Computed values

[LDA on r²SCAN+rVV10 geometries] short-circuited Rh/o-Hf0.5Zr0.5O2/Rh heterostructure (polar Pca2_1 phase, all layers (111)-oriented), 6 cation planes thick, ordered alloy, fcc Rh strained to fit the film, abrupt single-domain model, polarization counted from cubic fluorite, with 1/2 F added for each outermost cation at its top interface, polarized away from the top interface (remark: not checked against measurements; includes any change in the interface's reconstruction): energy change from the stoichiometric interface (relative to F2 at 0 K, uncorrected) = -3.05 eV per F added
[PBEsol on r²SCAN+rVV10 geometries] a shorted capacitor of polar (Pca21) Hf0.5Zr0.5O2 (001) between Si-ended CoSi2(001) electrodes, 8 cation planes thick, ordered alloy, fluorite-type CoSi2 strained to fit the film, abrupt single-domain model, polarization counted from cubic fluorite, with 1/2 F added for each outermost cation at its top interface, polarized away from the top interface (remark: not checked against measurements; the electrode is strained by up to 5.1%; an electrode reconstructed; includes any change in the interface's reconstruction): energy change from the stoichiometric interface (relative to F2 at 0 K, uncorrected) = -4.04 eV per F added
[PBEsol with a finer k-mesh on r²SCAN+rVV10 geometries] (001)-oriented polar orthorhombic ZrO2 (space group Pca2_1) between short-circuited (110)-oriented molybdenum electrodes, 8 cation planes thick, bcc Mo strained to fit the film, abrupt single-domain model, polarization counted from cubic fluorite, with 1/2 F added for each outermost cation at its top interface, polarized toward the top interface (remark: not checked against measurements; includes any change in the interface's reconstruction): energy change from the stoichiometric interface (relative to F2 at 0 K, uncorrected) = -3.95 eV per F added